Sc3Pd2Cu in P4/mmm, (110) surface, 9.2 Å film by DFT (r2SCAN) (remark: doubtful) -> electronic density of states near the Fermi level (within about 0.2 eV) 0.648 states/eV per atom